At the MACE-MPA-0 (machine-learned potential) level, Ag2GaAlO4 (P-3m1) shows a bulk modulus of 148 GPa.
According to r²SCAN, Fe3Ga (Pm-3m) (on the lattice of Fe3Si) has a net magnetic moment of 1.77 μB per atom.